HSE06 gives the S_N–Ca_Al center in w-aluminum nitride (charge +1, spin 1/2, about Cs symmetry, nucleus: N with 4 Al at 1.86 to 1.91 Å, 2.78 Å from the atom with the most spin, mean of 2 alike) an a_iso(¹⁴N) of 3.95 MHz, a ¹⁴N dipolar HFCC A_dip (A∥ = A_iso + 2A_dip) of 3.44 MHz, a C_Q(¹⁴N) of 0.07 MHz, a site spin magnetisation (Voronoi-cell integration) of 0.059 electrons, an atomic s spin population ρ_s (PAW sphere) of 0.003 electrons and a site-projected net spin of p character (PAW sphere) of 0.045 electrons.